We ran HSE06 on Sc4CS3 [Cmmm] and found that its shear sound speed (polycrystalline) is 4.801 km s⁻¹ and its elastic-constant Debye temperature T_D is 622.2 K.

We ran TM on the (100) surface of MgSc2Pt2 [P4/mbm] (3.7 Å film) and found that its vacuum work function is 3.5 eV.

When a thin (11-20)-oriented layer of Pd₂AsTe (thickness: approx. 8 Å) is calculated with HSE12s, the calculated E_gap is 0.0 eV.

We ran BEEF-vdW on hexagonal Ti₂PtAl₃ [No. 194] (remark: doubtful) and found that its volume per atom is 16 Å^3/atom.

When trigonal Pt₂SeS₃ [No. 164] is calculated with r2SCAN+D3(BJ), the ΔE_mix vs. P-3m1 PtSe₂ and P-3m1 PtS₂ is 2.962 meV/atom.

When a neutral Pt-site vacancy in trigonal Zr₂PtS₆ [No. 164] (cell size N_atoms = 36) is calculated with PBEsol0, the calculated largest eigenvalue gap in the neighborhood of the Fermi level is 1.579 eV and the calculated HOMO-LUMO energy gap ΔE_HL is 1.579 eV.

When Zr2BiO2 [I4/mmm] is calculated with N12, the calculated E_gap is 0.0 eV.

When an In-for-Zn substitution (site 1 of 2) in triclinic Mg₂Hg₃Zn₂Te₇ [No. 1] (sublattice concentration 1/4) is calculated with PBEsol (remark: doubtful), the energy of substitution is 0.7 eV.

When tetragonal Fr₄OCl₂ [No. 139] is calculated with PET-MAD-S 1.6 (machine-learned potential), the bulk elastic modulus is 19 GPa.

We ran PET-OMat-S (machine-learned potential) on the (100) orthorhombic Ca₂Ir₂Ni surface [No. 71] (film thickness 8.7 Å) and found that its γ_surf is 1.2 J m⁻².

When monoclinic Ba₄Sr₂Ca₃ [No. 12] is calculated with PBEsol, the average DOS within approximately ±0.2 eV of the Fermi level is 1.441 states/eV per atom.

When LaYCd6 [P4/mmm] is calculated with r2SCAN+D3(BJ), the average DOS within approximately ±0.4 eV of the Fermi level is 0.336 states/eV per atom.